Calculations on SiF2 adsorbed on TiN(111), with a full layer of NH in the places of the next N (coverage 1.08 per nm², intact) with rev-vdW-DF2 (remark: an idealized termination) yield a shortest bond from adsorbate Si to surface N of 1.72 Å.